Calculated properties

PBEsol run on Al5PSb4 (R3m) (remark: doubtful: the gap is so narrow that the bands may be inverted) finished: hole effective mass mh* harmonically averaged over directions = 0.192 m_e
PBEsol run on Ag2HfS2Se (C2/m), -2% uniaxial deformation along [010] (remark: doubtful) finished: hole effective mass mh* harmonically averaged over directions = 0.515 m_e
rVV10 run on C8H6N2S6 (P21/c), pressurized to 1 GPa finished: hole effective mass mh* harmonically averaged over directions = 0.874 m_e
HISS run on CH3N3O2Se (P-1), lattice fixed to that of CH3N3O2S (remark: doubtful) finished: hole effective mass mh* harmonically averaged over directions = 3.096 m_e
PBEsol run on BaBiHgK (F-43m) finished: hole effective mass mh* harmonically averaged over directions = 0.402 m_e, modulus of rigidity (Hill average) = 15.02 GPa, Young's modulus (Voigt–Reuss–Hill average) = 37.33 GPa, elastic constant C11 = 40.18 GPa, elastic constant C12 = 16.22 GPa
GLLB-SC run on As2BaCa3N2Zn2 (Pm) finished: hole effective mass mh* harmonically averaged over directions = 0.266 m_e
PBEsol run on HLi2PSr (Cmcm) finished: hole effective mass mh* harmonically averaged over directions = 0.426 m_e
MS1 run on Ba3ZnO4 (Amm2) (remark: doubtful) finished: hole effective mass mh* harmonically averaged over directions = 2.253 m_e
r2SCAN run on Cs2I6Th (Fm-3m) (remark: doubtful) finished: hole effective mass mh* harmonically averaged over directions = 1.077 m_e
r2SCAN run on HfLi4Na4O8Ti (P-1) (remark: doubtful) finished: hole effective mass mh* harmonically averaged over directions = 1.377 m_e
LAK run on Mg6SeTe5 (C2/m) (remark: doubtful) finished: hole effective mass mh* harmonically averaged over directions = 0.589 m_e
r2SCAN run on Sb2SiZn (Pna21) finished: hole effective mass mh* harmonically averaged over directions = 0.142 m_e
LDA run on PbFCl-type bismuth oxybromide finished: hole effective mass mh* harmonically averaged over directions = 1.032 m_e
r2SCAN run on Mg2O4Pt (Cmmm) finished: hole effective mass mh* harmonically averaged over directions = 1.630 m_e
r2SCAN run on ClPrSe (P4/nmm) finished: hole effective mass mh* harmonically averaged over directions = 0.570 m_e, modulus of rigidity (Hill average) = 23.98 GPa, Young's modulus (Voigt–Reuss–Hill average) = 64.19 GPa, elastic constant C11 = 89.62 GPa, elastic constant C12 = 51.38 GPa, elastic constant C13 = 46.70 GPa
PBEsol run on AlNaO4Si (I-4) (remark: doubtful) finished: hole effective mass mh* harmonically averaged over directions = 5.555 m_e
r2SCAN run on BaGa4O8Pb (Pm) (remark: doubtful) finished: hole effective mass mh* harmonically averaged over directions = 3.764 m_e
rev-vdW-DF2 run on O4PtSi2 (P21/c), uniaxial strain ∥ [100]: -3%, transverse dimensions constant (remark: doubtful) finished: hole effective mass mh* harmonically averaged over directions = 0.685 m_e
LDA run on Sn2CdO3 (Pmn21) finished: hole effective mass mh* harmonically averaged over directions = 0.390 m_e
rev-vdW-DF2 run on InGaS3 (Cmc21), +0.5% uniaxial strain along [001] finished: hole effective mass mh* harmonically averaged over directions = 0.768 m_e, E(ε) − E(0) = 0.141 meV atom⁻¹, uniaxial stress (+ tensile, − compressive) = 0.531 GPa
PBEsol run on AsCsH (C2/m) finished: hole effective mass mh* harmonically averaged over directions = 0.445 m_e, modulus of rigidity (Hill average) = 6.52 GPa, Young's modulus (Voigt–Reuss–Hill average) = 16.41 GPa, VRH Poisson's ratio = 0.258, speed of sound (longitudinal, polycrystalline) = 2.179 km s⁻¹
r2SCAN+rVV10 run on H8N2Pb4S2 (C2/c), lattice fixed to that of Sn4H8N2S2 finished: hole effective mass mh* harmonically averaged over directions = 0.809 m_e
HSE06 run on B-tantalum pentoxide, -4.5% uniaxial deformation along [100] (remark: doubtful) finished: hole effective mass mh* harmonically averaged over directions = 3.552 m_e
r2SCAN+D3(BJ) run on C9H9NO2 (P-1), -2.4% biaxial strain in the (001) plane (remark: doubtful) finished: hole effective mass mh* harmonically averaged over directions = 6.781 m_e
TASK run on orthorhombic beryllium silicon nitride (Pna21), biaxial ε∥ = -0.5%, (010) plane finished: hole effective mass mh* harmonically averaged over directions = 0.743 m_e
r2SCAN+D3(BJ) run on GaIn7S4Se4 (P3m1), +1.5% uniaxial deformation along [0001] finished: hole effective mass mh* harmonically averaged over directions = 0.378 m_e, E(ε) − E(0) = 0.497 meV atom⁻¹, uniaxial stress (+ tensile, − compressive) = 0.436 GPa
PBEsol run on Al5As4P (I-4) finished: hole effective mass mh* harmonically averaged over directions = 0.256 m_e, modulus of rigidity (Hill average) = 40.46 GPa, Young's modulus (Voigt–Reuss–Hill average) = 102.9 GPa, elastic constant C11 = 120.7 GPa, elastic constant C12 = 47.77 GPa
GLLB-SC run on TlHBr2 (I4/mcm), +3% shear strain between [110] and [001] finished: hole effective mass mh* harmonically averaged over directions = 0.710 m_e
PBEsol run on GaAl5B2N8 (P3m1) finished: hole effective mass mh* harmonically averaged over directions = 0.837 m_e
BEEF-vdW run on Ag4Cd2GeS8Sn (Pm) finished: hole effective mass mh* harmonically averaged over directions = 0.393 m_e
r2SCAN+D3(BJ) run on C14H12N2S4 (P-1), pressurized to 2 GPa finished: hole effective mass mh* harmonically averaged over directions = 2.586 m_e
PBEsol run on BiGa2O6Sc (P-3), lattice fixed to that of YScGa2O6 finished: hole effective mass mh* harmonically averaged over directions = 1.699 m_e